DFT results

## beta′-MoO3, substitutional Sn impurity at the Mo site (site 1 of 2), 1 in 8
HSE06 hybrid DFT results
remark: doubtful
net spin magnetic moment per cell: 0.500 μ_B
maximum local spin moment: 0.082 μ_B

## AlGa5InSb7 (Cm), neutral Ga vacancy (site 3 of 5), 42-atom cell
DFT-LDA results
remark: doubtful: the moment doesn't fit the electron count, so bands are partly filled on this k-mesh
net spin magnetic moment per cell: 0.664 μ_B
maximum local spin moment: 0.136 μ_B

## NbSe2IBr (P-1), substitutional Te impurity at the I site, 1 in 6
r2SCAN+D3(BJ)-ATM results
net spin magnetic moment per cell: 1 μ_B
maximum local spin moment: 0.407 μ_B

## WCoYNaO6 (P2_1), neutral Y-on-W antisite, 40-atom cell
r2SCAN meta-GGA results
net spin magnetic moment per cell: 15 μ_B
maximum local spin moment: 2.940 μ_B

## Cs4Cu2SbBi (Amm2), substitutional Zn impurity at the Cu site, 1 in 8
HLE16 results
net spin magnetic moment per cell: 0.997 μ_B
maximum local spin moment: 0.106 μ_B

## Ir2Rh (Immm), Fe substituting for Rh, 1 in 9
r2SCAN meta-GGA results
remark: doubtful
net spin magnetic moment per cell: 2.487 μ_B

## Ga2CdSiO6 (P-3m1), neutral Cd-on-Ga antisite, 40-atom cell
r2SCAN meta-GGA results
remark: doubtful
net spin magnetic moment per cell: 1 μ_B

## ScNi2AsO6 (R3), Ti substituting for Sc, 1 in 4
DFT (PBEsol) results
net spin magnetic moment per cell: 0.987 μ_B
maximum local spin moment: 1.430 μ_B